G0W0 with spin-orbit coupling run on InCsSbBr₇ [Cm] finished: computed E_gap = 4.23 eV